Computed values

1. GaAs5 [#9], at 6 gigapascals: SOGGA N(E) within ~0.4 eV of EF 0.318 states/eV per atom
2. SrBaAs2O6 [#8]: HSE06 hybrid DFT theoretical lowest direct band-gap energy E_dir 2.941 eV, median energy of optical transitions 9.030 eV
3. MoTaTi2C3 [#2], P-1 ordering, 60% unlike pairs: WC (remark: doubtful: it includes the strain energy of another functional's geometry) energy per atom referenced to the P-1-ordered phase with 80% unlike pairs -4.221 meV atom⁻¹
4. Zr2TaS2Se4 [#156], lattice parameters set to TaMo2S2Se4 values: r2SCAN+rVV10 theoretical VBM–CBM gap 0.00 eV
5. TaTiO4 [#14]: N12 N(E) within ~0.4 eV of EF 0.447 states/eV per atom, spin polarization near EF 59.62 %, largest atomic spin magnetic moment 0.744 μB
6. CaBa3Se4 [#123]: DFT-LDA hole effective mass mh* harmonically averaged over directions 0.417 m₀
7. VTiSnN4 [#36]: WC N(E) within ~0.4 eV of EF 0.313 states/eV per atom
8. RuAgRb2F6 [#225], lattice parameters set to Rb2KRuF6 values: HSE06 hybrid DFT net magnetization 0.10 μB per atom
9. ZnHgMg2Te4 [#160]: DFT (PBEsol) V/N 32.3 Å^3/atom
10. Au2InGaSe2Te2 [C2]: DFT (PBEsol) formation energy per atom -0.22 eV/atom
11. Eu2H3F [#164]: WC N(E) within ~0.2 eV of EF 0.128 states/eV per atom, spin polarization near EF 99.59 %, largest atomic spin magnetic moment 6.803 μB
12. AlSrGeH [#156]: HSE06@PBE theoretical lowest direct band-gap energy E_dir 1.756 eV
13. tetragonal SrSnO3 [I4/mcm], at 3 GPa: r2SCAN0 onset energy of strong light absorption (abs. coeff. 10/μm) 5.913 eV, power reflection coefficient at 589 nm 8.524 %, n at 589 nm 1.825, imaginary part of the refractive index at 589 nm 0.000, n at 193 nm 2.074, imaginary part of the refractive index at 193 nm 0.225
14. C2H12Al2N2 [#14]: r2SCAN+D3(BJ) (remark: doubtful) lattice constant c 11.05 Å, ∠(a, c) of the conventional cell 115.7 degrees
15. SbGaO3 [#62]: DFT (PBEsol) median energy of optical transitions 5.527 eV
16. Pt3V [#221], at 3 gigapascals: DFT (PBEsol) net magnetization 0.31 μB per atom [observed: Pt3V (Cu3Au type, Pm-3m) at ambient pressure: saturation moment per atom = 0.0253 μB (atomically ordered)]
17. Zr3Ca4O10 [#139], at 6 gigapascals: r2SCAN+rVV10 hole effective mass mh* harmonically averaged over directions 1.342 m₀
18. NaBrI6 [R-3m]: DD-RSH-CAM theoretical VBM–CBM gap 2.33 eV
19. MgTe [#119], lattice parameters set to MnTe values: HSE06 hybrid DFT theoretical VBM–CBM gap 3.40 eV [observed: unstrained MgTe (phase not stated): band gap = 3.49 eV]
20. Sn2SeTe, 2D sheet: DFT (PBEsol) length of lattice vector a 4.350 Å, b 4.422 Å, mean distance to the closest neighbouring atom 2.794 Å, z_max − z_min of the atomic positions 2.928 Å
21. ScHf2NbO8 [I-4m2], on the lattice of AlHf2NbO8: mBJ hole effective mass mh* harmonically averaged over directions 3.917 m₀
22. NiAs-type VS: RPA@PBEsol (remark: doubtful: it includes the strain energy of another functional's geometry) formation energy per atom -1.07 eV/atom [observed: formation enthalpy = -188 kJ/mol (B8, 298 K)]
23. Cu3GeTe2 [P63/mmc]: r2SCAN+rVV10 N(E) within ~0.4 eV of EF 0.312 states/eV per atom
24. InCa3 [#63]: BEEF-vdW (remark: doubtful: it includes the strain energy of another functional's geometry) formation energy per atom -0.24 eV/atom